DFT results

At the RPBE level, diffusion of the pair of substitutional P and a vacancy on Si sites along the (112)[1-10] symmetric tilt grain boundary in C11b MoSi2 (remark: not checked against measurements) shows an E_segr vs the same defect in bulk MoSi2 (<0 = bound) of -1.83 eV.

According to r²SCAN, diffusion of the interstitial F along the coincidence interface of tetragonal MoSi2(110) with Ti-terminated TiN(111) (matched at 4:9 surface cells, rotated by 0.1°, TiN strained by 0.9% and 0.6%) (remark: this method missed its lab check; an idealized interface) has an E_segr vs the same defect in bulk MoSi2 (<0 = bound) of -4.12 eV.

According to GGA-PBEsol, diffusion of the interstitial C along the coincidence interface of tetragonal MoSi2(110) with N-terminated WC-type TaN(0001) (periodic interface cell with 4:9 surface cells, 0.1° between the lattices, TaN strain 2.8% × 2.5%) (remark: the same calculation in r2SCAN missed its lab check; an idealized interface; metastable, as the host can rebuild around the defect; some host atoms leave their sites in the lowest form) has an E_segr vs the same defect in bulk MoSi2 (<0 = bound) of -3.19 eV.